Mn2Ga3 (Cmmm, orthorhombic), (0 1 0) slab
functional: r2SCAN
remark: perhaps lowered by a distortion
surface energy: 1.08 J/m²

MnRhGe (Pnma, orthorhombic), (2 1 0) slab
functional: r2SCAN
surface energy: 1.46 J/m²

SrRh3Ge2 (P6/mmm, hexagonal), (21-31) slab
functional: r2SCAN+rVV10
surface energy: 1.77 J/m²

Nb2SeF14 (P21/c), (10-1) surface
functional: r2SCAN+rVV10
surface energy: 0.14 J/m²

Ti4PdZn (P4/mmm, tetragonal), (1 1 0) slab
functional: r2SCAN
surface energy: 2.10 J/m²

Sr3SiO5 (P4/ncc, tetragonal), (2 1 1) slab
functional: r2SCAN
surface energy: 1.20 J/m²

Zr2AuBe2 (P4/mbm, tetragonal), (2 1 1) slab
functional: r2SCAN
surface energy: 2.06 J/m²

YB4 (P4/mbm), (211) surface
functional: r2SCAN+rVV10
surface energy: 2.40 J/m²

Ba7TiW8O32 (I-4, tetragonal), (1 0 3) slab
functional: r2SCAN
surface energy: 0.49 J/m²

Al7ZrTi8N16 (P-1, triclinic), (0 3 1) slab
functional: r2SCAN
surface energy: 1.50 J/m²

Sm2(CN2)3 (R-3c, rhombohedral), (11-20) slab
functional: r2SCAN
surface energy: 0.64 J/m²

Sr4Al6O12Se (I-43m, cubic), (1 1 1) slab
functional: r2SCAN
remark: may be polar
surface energy: 1.37 J/m²

Ca2Mn3O8 (C2/m, monoclinic), (2 2 -1) slab
functional: r2SCAN+U
surface energy: 1.28 J/m²

CsSCN (Pnma), (011) surface
functional: r2SCAN+rVV10
surface energy: 0.24 J/m²

TlAg2GaTe4 (I-4, tetragonal), (2 1 3) slab
functional: r2SCAN+rVV10
remark: may be polar
surface energy: 0.44 J/m²

Mg3BiSb (P3m1, trigonal), (10-12) slab
functional: r2SCAN+rVV10
surface energy: 0.54 J/m²

TlSb15Br48 (Cm, monoclinic), (3 1 -1) slab
functional: r2SCAN+rVV10
surface energy: 0.16 J/m²

NdIn3Al8Sb12 (P1, triclinic), (-4 1 1) slab
functional: r2SCAN
surface energy: 0.55 J/m²

ZnTe, (3 3 1) slab
functional: r2SCAN
remark: may be polar
surface energy: 0.47 J/m²
measured: ZnTe (F-43m): surface energy = 0.56 J/m² ((110) face, fracture energy, fracture experiments)

Ba2Ca2Al15 (R-3m), (0001) surface
functional: PBEsol
surface energy: 0.67 J/m²

MgHg8Zn7O16 (R-3m), (01-12) surface
functional: r2SCAN
surface energy: 0.42 J/m²

ZnNi2O4 (I41/a), (121) surface
functional: r2SCAN
surface energy: 1.42 J/m²

Ag3BiTe4 (C2/m, monoclinic), (1 1 1) slab
functional: r2SCAN+rVV10
surface energy: 0.43 J/m²

La3Cu2Si3 (Cmcm), (001) surface
functional: r2SCAN
surface energy: 0.95 J/m²

LaGd3Ta12O36 (Cm, monoclinic), (1 1 0) slab
functional: r2SCAN
surface energy: 1.25 J/m²

Hg8Zn3RuTe12 (P1, triclinic), (0 0 1) slab
functional: r2SCAN+rVV10
surface energy: 0.38 J/m²

Mo13O33 (C2, monoclinic), (2 0 -1) slab
functional: r2SCAN
surface energy: 0.77 J/m²

Ba2CuScO4 (P4/mmm, tetragonal), (2 1 0) slab
functional: r2SCAN
surface energy: 1.00 J/m²

Hf2V3Co (R-3m, rhombohedral), (21-31) slab, nonmagnetic calculation
functional: r2SCAN
surface energy: 2.77 J/m²

CaCu7P8N16 (I-4, tetragonal), (1 0 1) slab
functional: r2SCAN
surface energy: 0.59 J/m²

LaPt2B (P6222), (11-20) surface
functional: r2SCAN
surface energy: 1.28 J/m²

vysotskite (PdS), (3 5 2) slab
functional: r2SCAN+rVV10
remark: may be polar
surface energy: 1.21 J/m²